When a Ga atom (neighbours O at 1.83, 1.90, 1.93 and 2.01 Å; nearest metal Ga at 2.88 Å; 1.76 Å from the defect) at an O vacancy (charge +1; the missing O was bonded to 2 Ga and 1 Zn; nearest metals Ga at 1.7 Å, Ga at 1.8 Å, Zn at 2.1 Å, Zn at 3.1 Å and Ga at 3.3 Å) in non-crystalline Ga-Zn oxide of metal composition Ga:Zn = 2:1 is calculated with HSE06 on r2SCAN geometries (remark: not checked against measurements; a learned potential made the glass; this method's Ga and In couplings were 30 to 70% too small in two measured radicals; the isotropic part lacks core polarization; this form is never the stable one in HSE06), the isotropic ⁶⁹Ga hyperfine interaction A_iso is 490 MHz, the ⁶⁹Ga principal hyperfine coupling (smallest in magnitude) is 462 MHz, the ⁶⁹Ga HFC tensor principal value of intermediate magnitude is 464 MHz and the largest-magnitude principal value of the ⁶⁹Ga hyperfine tensor is 545 MHz.

We ran LAK on r2SCAN geometries on a Ga atom (neighbours O at 1.85, 1.89 and 1.92 Å; H at 1.56 Å; nearest metal In at 3.05 Å; 1.56 Å from the defect) at an O vacancy holding one H (charge 0; as H on metal; the missing O was bonded to 2 In and 1 Ga; nearest metals In at 2.1 Å, Ga at 2.2 Å, In at 2.4 Å, Zn at 3.8 Å and In at 3.9 Å) in a-InGaZnO (In:Ga:Zn = 10:1:1) (remark: not checked against measurements; a learned potential made the glass; it may ionize in a larger cell; the isotropic part lacks core polarization; this form is never the stable one in HSE06) and found that its isotropic ⁶⁹Ga hyperfine interaction A_iso is 113 MHz, its ⁶⁹Ga principal hyperfine coupling (smallest in magnitude) is 105 MHz, its ⁶⁹Ga HFC tensor principal value of intermediate magnitude is 107 MHz and its largest-magnitude principal value of the ⁶⁹Ga hyperfine tensor is 128 MHz.

We ran r²SCAN on a Ga atom (neighbours O at 1.84, 1.86, 1.86, 1.94 and 2.10 Å; nearest metal Ga at 2.87 Å; 4.7 Å from the defect) at an O vacancy with one H 2.9 Å away (charge 0; as H on metal; the missing O was bonded to 3 Ga; the metals nearest to the vacant site are Ga at 1.4 Å, Ga at 1.8 Å, Ga at 2.6 Å, Ga at 3.4 Å and Ga at 3.5 Å) in amorphous Ga2O3 (remark: not checked against measurements; a learned potential made the glass; this method's Ga and In couplings were 30 to 70% too small in two measured radicals; the isotropic part lacks core polarization; this form is never the stable one in HSE06) and found that its isotropic ⁶⁹Ga hyperfine interaction A_iso is 63.4 MHz, its ⁶⁹Ga principal hyperfine coupling (smallest in magnitude) is 60.5 MHz, its ⁶⁹Ga HFC tensor principal value of intermediate magnitude is 60.6 MHz and its largest-magnitude principal value of the ⁶⁹Ga hyperfine tensor is 69.0 MHz.

We ran LAK on r2SCAN geometries on a Ga atom (neighbours O at 1.81, 1.86, 1.86 and 1.88 Å; nearest metal Ga at 3.00 Å; 4.4 Å from the defect) at an O vacancy (charge +1; the missing O was bonded to 2 Ga and 1 Zn; nearest metals Ga at 1.7 Å, Ga at 2.5 Å, Zn at 2.6 Å, Ga at 2.9 Å and Ga at 3.5 Å) in a-InGaZnO (In:Ga:Zn = 1:4:1) (remark: not checked against measurements; a learned potential made the glass; it may ionize in a larger cell; the isotropic part lacks core polarization; this form is never the stable one in HSE06) and found that its isotropic ⁶⁹Ga hyperfine interaction A_iso is 186 MHz, its ⁶⁹Ga principal hyperfine coupling (smallest in magnitude) is 181 MHz, its ⁶⁹Ga HFC tensor principal value of intermediate magnitude is 181 MHz and its largest-magnitude principal value of the ⁶⁹Ga hyperfine tensor is 197 MHz.

We ran LAK on r2SCAN geometries on a Ga atom (neighbours O at 1.80, 1.85, 1.98 and 2.07 Å; nearest metal Ga at 2.73 Å; 4.94 Å from the defect) at an O vacancy (charge +1; the missing O was bonded to 3 Ga; nearest metals Ga at 2.1 Å, Ga at 2.5 Å, Ga at 2.6 Å, Zn at 2.7 Å and Ga at 3.5 Å) in a-InGaZnO (In:Ga:Zn = 1:3:2) (remark: not checked against measurements; a learned potential made the glass; the isotropic part lacks core polarization; this form is never the stable one in HSE06) and found that its isotropic ⁶⁹Ga hyperfine interaction A_iso is 446 MHz, its ⁶⁹Ga principal hyperfine coupling (smallest in magnitude) is 403 MHz, its ⁶⁹Ga HFC tensor principal value of intermediate magnitude is 405 MHz and its largest-magnitude principal value of the ⁶⁹Ga hyperfine tensor is 530 MHz.

We ran HSE06 on r2SCAN geometries on a Ga atom (neighbours O at 1.81, 1.85 and 1.87 Å; nearest metal Zn at 2.67 Å; 1.96 Å from the defect) with the most spin in its sphere at an O vacancy (charge +1; the missing O was bonded to 2 In, 1 Ga and 1 Zn; nearest metals Zn at 1.9 Å, Ga at 2.0 Å, In at 2.5 Å, In at 2.7 Å and Ga at 3.2 Å) in a-InGaZnO (In:Ga:Zn = 4:1:1) (remark: not checked against measurements; a learned potential made the glass; the structure isn't a minimum in HSE06; this method's Ga and In couplings were 30 to 70% too small in two measured radicals; the isotropic part lacks core polarization; this form is never the stable one in HSE06) and found that its isotropic ⁶⁹Ga hyperfine interaction A_iso is 1209 MHz, its ⁶⁹Ga principal hyperfine coupling (smallest in magnitude) is 1137 MHz, its ⁶⁹Ga HFC tensor principal value of intermediate magnitude is 1139 MHz and its largest-magnitude principal value of the ⁶⁹Ga hyperfine tensor is 1352 MHz.

We ran LAK on r2SCAN geometries on a Ga atom (neighbours O at 1.82, 1.83 and 1.84 Å; nearest metal Zn at 2.82 Å; 1.81 Å from the defect) with the most spin in its sphere at an O vacancy with one H 3.4 Å away (charge 0; as H on metal; the missing O was bonded to 1 Ga and 3 Zn; the metals nearest to the vacant site are Zn at 1.8 Å, Ga at 1.8 Å, Zn at 2.9 Å, Zn at 3.4 Å and Zn at 3.4 Å) in amorphous In-Ga-Zn oxide (In:Ga:Zn = 1:1:2) (remark: not checked against measurements; a learned potential made the glass; the isotropic part lacks core polarization; this form is never the stable one in HSE06) and found that its isotropic ⁶⁹Ga hyperfine interaction A_iso is 919 MHz, its ⁶⁹Ga principal hyperfine coupling (smallest in magnitude) is 858 MHz, its ⁶⁹Ga HFC tensor principal value of intermediate magnitude is 860 MHz and its largest-magnitude principal value of the ⁶⁹Ga hyperfine tensor is 1039 MHz.

We ran HSE06 on r2SCAN geometries on a Ga atom (neighbours O at 1.85, 1.85, 1.87, 2.02 and 2.35 Å; nearest metal Ga at 2.76 Å; 4.1 Å from the defect) at an O vacancy with one H 2.1 Å away (charge 0; as H on metal; the missing O was bonded to 3 Ga; the metals nearest to the vacant site are Ga at 1.7 Å, Ga at 2.2 Å, Ga at 2.4 Å, Ga at 3.2 Å and Ga at 3.4 Å) in non-crystalline In-Ga oxide of metal composition In:Ga = 1:5 (remark: not checked against measurements; a learned potential made the glass; this method's Ga and In couplings were 30 to 70% too small in two measured radicals; the isotropic part lacks core polarization; this form is never the stable one in HSE06) and found that its isotropic ⁶⁹Ga hyperfine interaction A_iso is 47.4 MHz, its ⁶⁹Ga principal hyperfine coupling (smallest in magnitude) is 45.6 MHz, its ⁶⁹Ga HFC tensor principal value of intermediate magnitude is 46.1 MHz and its largest-magnitude principal value of the ⁶⁹Ga hyperfine tensor is 50.6 MHz.

We ran r²SCAN on a Ga atom (neighbours O at 1.82, 1.82, 1.85 and 1.88 Å; nearest metal Zn at 2.88 Å; 4.63 Å from the defect) at an O vacancy holding one H (charge 0; as H on metal; the missing O was bonded to 1 Ga and 2 Zn; nearest metals Ga at 1.7 Å, Zn at 2.0 Å, Zn at 2.1 Å, Ga at 2.9 Å and Zn at 3.3 Å) in non-crystalline Ga-Zn oxide of metal composition Ga:Zn = 1:1 (remark: not checked against measurements; a learned potential made the glass; it may ionize in a larger cell; this method's Ga and In couplings were 30 to 70% too small in two measured radicals; the isotropic part lacks core polarization; this form is never the stable one in HSE06) and found that its isotropic ⁶⁹Ga hyperfine interaction A_iso is 113 MHz, its ⁶⁹Ga principal hyperfine coupling (smallest in magnitude) is 110 MHz, its ⁶⁹Ga HFC tensor principal value of intermediate magnitude is 110 MHz and its largest-magnitude principal value of the ⁶⁹Ga hyperfine tensor is 120 MHz.

We ran LAK on r2SCAN geometries on a Ga atom (neighbours O at 1.81, 1.87 and 1.93 Å; nearest metal Ga at 2.97 Å; 1.5 Å from the defect) with the most spin in its sphere at an O vacancy (charge +1; the missing O was bonded to 3 Ga; nearest metals Ga at 1.5 Å, Ga at 1.7 Å, Ga at 3.0 Å, Ga at 3.2 Å and Ga at 3.6 Å) in non-crystalline Ga-Zn oxide of metal composition Ga:Zn = 5:1 (remark: not checked against measurements; a learned potential made the glass; the isotropic part lacks core polarization; this form is never the stable one in HSE06) and found that its isotropic ⁶⁹Ga hyperfine interaction A_iso is 1051 MHz, its ⁶⁹Ga principal hyperfine coupling (smallest in magnitude) is 992 MHz, its ⁶⁹Ga HFC tensor principal value of intermediate magnitude is 997 MHz and its largest-magnitude principal value of the ⁶⁹Ga hyperfine tensor is 1164 MHz.

We ran r²SCAN on a Ga atom (neighbours O at 1.83, 1.86, 1.88 and 1.89 Å; nearest metal Ga at 2.71 Å; 2.32 Å from the defect) at an O vacancy holding one H (charge 0; as H on metal; the missing O was bonded to 3 Ga; nearest metals Ga at 1.7 Å, Ga at 1.9 Å, Ga at 2.3 Å, Zn at 3.4 Å and Zn at 3.7 Å) in amorphous Ga-Zn oxide (Ga:Zn = 1:2) (remark: not checked against measurements; a learned potential made the glass; it may ionize in a larger cell; this method's Ga and In couplings were 30 to 70% too small in two measured radicals; the isotropic part lacks core polarization; this form is never the stable one in HSE06) and found that its isotropic ⁶⁹Ga hyperfine interaction A_iso is 119 MHz, its ⁶⁹Ga principal hyperfine coupling (smallest in magnitude) is 114 MHz, its ⁶⁹Ga HFC tensor principal value of intermediate magnitude is 115 MHz and its largest-magnitude principal value of the ⁶⁹Ga hyperfine tensor is 129 MHz.

We ran r²SCAN on a Ga atom (neighbours O at 1.78, 1.83 and 1.88 Å; H at 2.08 Å; nearest metal In at 2.72 Å; 2.08 Å from the defect) at an O vacancy holding one H (charge 0; as H on metal; the missing O was bonded to 2 In and 1 Ga; nearest metals In at 2.0 Å, In at 2.1 Å, Ga at 2.2 Å, Ga at 3.4 Å and In at 3.5 Å) in amorphous InGaZnO4 (cooled at 270 K/ps) (remark: not checked against measurements; a learned potential made the glass; the structure isn't a minimum in HSE06; this method's Ga and In couplings were 30 to 70% too small in two measured radicals; the isotropic part lacks core polarization; this form is never the stable one in HSE06) and found that its isotropic ⁶⁹Ga hyperfine interaction A_iso is 464 MHz, its ⁶⁹Ga principal hyperfine coupling (smallest in magnitude) is 427 MHz, its ⁶⁹Ga HFC tensor principal value of intermediate magnitude is 434 MHz and its largest-magnitude principal value of the ⁶⁹Ga hyperfine tensor is 532 MHz.